First-principles data

crystal & space group & case & observed & theory & remark & result \\
\hline
Br2 Cd1 Cl1 Cs1 & P4/mmm & - & - & DFT-PBEsol & doubtful & m$_{h}$* (harmonic average over directions) 0.464 mₑ \\
Cu1 Ni4 Ta1 & F$\bar{4}$3m & Al$_\text{Ni}$ defect, 1 in every 16 substituted & - & DFT-PBEsol & - & ΔE$_{sub}$ -0.4 eV \\
Br6 Na1 Ta1 & C2/m & two-dimensional structure, 1 ML & - & DFT-r2SCAN & - & valence band maximum below the vacuum level 7.2 eV \\
Ta3NbNi2Si4 & Cm & - & - & BLYP & - & DOS near E$_{F}$ (about ±0.4 eV) 0.310 states/eV per atom \\
Ca1 Ge1 Nb1 & I4/mmm & - & - & DFT-r2SCAN & - & computed bandgap energy 0.0 eV \\
HfTiSe4 & Imma & - & - & HISS & - & computed bandgap energy 0.5 eV \\
Al2BP2As & P3m1 & - & - & TPSS & - & conduction-band effective mass 0.34 mₑ \\
Ni2 Rh1 Sc3 Sn3 & - & (10$\bar{1}$0) surface slab, film thickness ~13 Å, plane indexed on the ordered lattice, Y replacing the outermost Sc atoms & - & DFT-r2SCAN & - & DOS near E$_{F}$ (about ±0.2 eV) 0.590 states/eV per atom \\
S2 Zr5 & C2/c & (001) face, 15.9 Å slab & - & DFT-HSE06 & - & DOS near E$_{F}$ (about ±0.2 eV) 0.567 states/eV per atom \\
Mn3 Si2 Te6 & P$\bar{3}$1c & V$_\text{Mn}$[0] defect (site 2 of 2), 44-site supercell & - & DFT-r2SCAN & not the ground state & mean outward NN displacement Δr around the defect 0.111 Å; maximum host-atom displacement 0.431 Å \\
Nb1 Se2 & P6$_{3}$/mmc & Ge$_\text{Se}$ defect (site 2 of 2), 1 in every 32 substituted & - & optB88-vdW & doubtful: it includes the strain energy of another functional's geometry & ΔE$_{sub}$ 2.5 eV \\
Ge2 Ni2 Zr1 & P4/nmm & Al$_\text{Ge}$ defect (5-fold site), 1 in every 16 substituted & - & DFT-r2SCAN & - & ΔE$_{sub}$ 0.4 eV \\
Mo2S3Te & - & sheet & - & DFT-PBEsol & doubtful & valence band maximum below the vacuum level 6.1 eV \\
Cu1 In4 Pd15 & P4/mmm & N$_\text{i}$[0] defect, 40-atom simulation cell, with respect to the elemental phases & - & r2SCAN+D3(BJ)-ATM & doubtful: it includes the strain energy of another functional's geometry & energy of formation 1.4 eV \\
Rh4 V1 W1 & P2/m & - & - & HISS+SOC & - & computed bandgap energy 0.0 eV \\
Al1 In4 Mg5 & P4/mmm & (110) face, 6.8 Å slab & - & DFT-r2SCAN & - & DOS near E$_{F}$ (about ±0.2 eV) 0.449 states/eV per atom \\
rock-salt BaO & - & - & density = 5.992 g/cm³ (cubic, single crystal, 298 K), a = 5.53 Å (rock salt) & HSE06+D3 & - & ρ 6.091 g/cm^3; average nearest-neighbor distance 2.755 Å; unit-cell edge length a 5.509 Å; mean Ba–neighbor distance (4 nearest neighbors) 2.755 Å \\
SrB2F8 & C2/m & Zn substituting for B, 1 in 8 & - & MS0 & doubtful: it includes the strain energy of another functional's geometry & ΔE$_{sub}$ 6.1 eV \\
Ga1 In1 N4 Sc2 & Pmmm & As$_\text{N}$ defect (next to 2 Ga and 4 Sc), 1 in every 16 substituted & - & DFT-PBEsol & - & ΔE$_{sub}$ 4.2 eV \\
Bi1 In1 Pd2 Sb1 & C2/m & - & - & DFT-PBEsol & - & formation energy -0.4 eV atom⁻¹ \\
F2 N1 P1 & Cmc2$_{1}$ & - & - & HSE06+D3 & - & computed largest gap near E$_{F}$ 7.489 eV; computed gap between the highest occupied and lowest unoccupied levels 7.489 eV \\
Sr2MgGa3Sn4 & C222 & Sb substituting for Sn (site 1 of 3), 1 in 12 & - & DFT-r2SCAN & - & unit-cell edge length a 7.189 Å; cell length b 6.995 Å; c lattice constant 10.70 Å; average of the 4 shortest interatomic distances from the doping site 2.860 Å; relative change in mean atomic volume 0.298 % \\
Ga3 Sr3 Zn8 & P$\bar{1}$ & V$_\text{Sr}$[0] defect (next to 4 Ga and 12 Zn), 28-site supercell & - & optB88-vdW & - & DOS near E$_{F}$ (about ±0.4 eV) 0.382 states/eV per atom \\
Ba1 Br2 H1 & P2/m & O$_\text{i}$[0] defect, 32-atom simulation cell, with respect to the elemental phases & - & SevenNet-0 (machine-learned potential) & - & energy of formation -2.9 eV \\
SrPtGa3 & I4mm & Au substituting for Pt, 1 in 5 & - & rev-vdW-DF2 & doubtful: it includes the strain energy of another functional's geometry & ΔE$_{sub}$ 0.6 eV \\
Ga1 In3 P3 Sb1 & Amm2 & - & - & vdW-DF3-opt1 & - & formation energy -0.2 eV atom⁻¹ \\
Al6 Au3 Hf2 Ni2 Pt1 Zr4 & Cm & - & - & DFT-HSE06 & - & V/N 17 A^3/atom \\
Ti1 V2 & I4/mmm & (110) face, 6.4 Å slab & - & HSEsol & - & DOS near E$_{F}$ (about ±0.2 eV) 1.108 states/eV per atom \\
Au1 Ga4 La2 Rh3 & P$\bar{4}$m2 & V$_\text{Rh}$[0] defect (4-fold site), 30-atom simulation cell, with respect to the elemental phases & - & PET-OMat-S (machine-learned potential) & - & energy of formation 1.3 eV \\
Cu2 Ga1 Ni3 & Cmmm & (100) face, 3.7 Å slab & - & DFT-PBEsol & - & surface formation energy 2.1 J/m^2 \\
Cr3 N1 & P6$_{3}$22 & (11$\bar{2}$0) face, 4.6 Å slab & - & HSE12s & doubtful: it includes the strain energy of another functional's geometry & surface formation energy 2.4 J/m^2 \\
Ag2 O4 Se1 & Fddd & - & - & DFT-PBEsol & - & computed largest gap near E$_{F}$ 0.283 eV; computed gap between the highest occupied and lowest unoccupied levels 0.283 eV \\